Computed values

## an extra Ag atom in amorphous GeSe2, charge +1, mean over cells
r²SCAN results
remark: a learned potential made the glass; the guest binds to a flaw of the glass in some cells
q_Bader(Ag) at the starting point of migration: 0.34 e
net spin moment at the initial site of the migration path: 0.0 μ_B
nearest-neighbor distance of Ag in the initial state of migration: 2.57 Å
E_strain of the glass (initial state of migration): 0.17 eV

## Ti2AlN in P63/mmc, Ag interstitial (Ag_i)
r²SCAN results
Ag Bader charge: -2.67 e
Ag magnetic moment: 0 μ_B
V_rel: 16.2 Å³
nearest Ag–Al separation: 2.28 Å
nearest Ag–Ti separation: 2.82 Å

## Ag_i in a-SiCN:H ([H] = 39 at.%), defect charge 0, ensemble average over cells
r²SCAN results
remark: the glass is a bond-switching model
q_Bader(Ag) at the starting point of migration: 0.07 e
net spin moment at the initial site of the migration path: 1 μ_B
nearest-neighbor distance of Ag in the initial state of migration: 2.31 Å
E_strain of the glass (initial state of migration): 0.34 eV

## amorphous HfSiO4 with one added Ag atom, q = +1, average of the lowest-energy sites of the cells
r²SCAN results
remark: a learned potential made the glass
net Bader charge of Ag: 0.73 e
net magnetic moment (spin): 0.0 μ_B